Within scalar-relativistic r2SCAN, an isolated pair of neutral He and Ag atoms (lowest electronic state found) is found to have an energy of the next electron configuration found above the lowest (0.07 Å apart) of 0.20 eV, an energy of the next electron configuration found above the lowest (0.1 Å apart) of 0.27 eV, an energy of the next electron configuration found above the lowest (0.125 Å apart) of 0.32 eV, an energy of the next electron configuration found above the lowest (0.15 Å apart) of 0.34 eV, an energy of the next electron configuration found above the lowest (0.2 Å apart) of 0.38 eV and an energy of the next electron configuration found above the lowest (0.25 Å apart) of 0.52 eV.

the gas-phase reaction Ge(iPr-fmd)2 → Ge(iPr-fmd) + iPr-fmd (iPr-fmd: N,N'-diisopropylformamidinato) was studied in a collision-limit estimate on r2SCAN-D4//PBE0-D3(BJ) (remark: not checked against measurements), where its log10 of an upper bound on the high-pressure rate constant in s⁻¹ (200 °C) equals -9.0, its log10 of an upper bound on the high-pressure rate constant in s⁻¹ (300 °C) equals -3.6 and its log10 of an upper bound on the high-pressure rate constant in s⁻¹ (400 °C) equals 0.2.

SnO$_{2}$ (P42/mnm) with a substitutional lead concentration of 1.1×10²¹ cm⁻³ (4.17% of the tin positions) (periodically doped with neutral impurities, r2SCAN cell parameters from before doping, excluding SOC) was studied in r²SCAN (remark: the same calculation in HSE06 missed its lab check), where its calculated change in the band gap on doping (between the host-like band edges) equals -0.114 eV.

Within HSE06 on r2SCAN geometries, an In atom (bonded to 5 O at 2.07 to 2.34 Å) in amorphous InGaZnO4 (defect-free, quenched sample 8) (remark: such values missed their lab check, which had only other elements; a learned potential made the glass) is found to have a quadrupole coupling C_Q of ¹¹⁵In of 266 MHz.

An oxygen divacancy in ordered Hf$_{0.5}$Zr$_{0.5}$O$_{2}$ (#7) (polar orthorhombic phase, Hf and Zr in alternate (001) planes, charge +1, spin 1/2, on the O site with 1 Hf and 2 Zr at a mean 2.11 Å and the O site with 2 Hf and 2 Zr at a mean 2.19 Å, about C1 symmetry, nucleus: O with 2 Zr at 2.14 to 2.15 Å and 2 Hf at 2.15 to 2.29 Å, 2.14 Å from the atom with the most spin) was studied in PBEsol on HSE06 geometries, where its isotropic ¹⁷O hyperfine coupling a equals -11.8 MHz, its axial ¹⁷O hyperfine coupling b (A∥ = a + 2b) equals -1.90 MHz, its quadrupole coupling eQVzz/h of ¹⁷O equals -1.16 MHz and its net spin on the atom (in its Voronoi cell) equals 0.013 electrons.

Within B3LYP-D4/C-PCM with no outer waters, [TaF$_{5}$(H$_{2}$O)$_{2}$] (solvent: water) (capped octahedral, singlet) is found to have a highest harmonic wavenumber of 3800 cm-1.

the reaction (EtCp)* → cyclo[C(CHCH3)CHCHCHCH]* + H* on Si-terminated NiSi2(111) was studied in RPBE//rev-vdW-DF2 (remark: not checked against measurements), where its reaction energy (each species adsorbed separately) equals -0.09 eV.

polar orthorhombic (Pca21) Hf0.5Zr0.5O2 with Ba on 3.12% of the cation sites and compensating vacancies on 1.56% of the O sites ((111) film at -1% biaxial strain, one quasi-random Zr16Hf15BaO63 cell, single domain, axis 1 the long one and 3 along the polarization as counted from fluorite) was studied in LDA (remark: not checked against measurements), where its elastic constant C11 equals 413 GPa, its elastic constant C22 equals 371 GPa, its elastic constant C33 equals 358 GPa, its elastic constant C23 equals 124 GPa, its elastic constant C13 equals 134 GPa and its elastic constant C12 equals 167 GPa.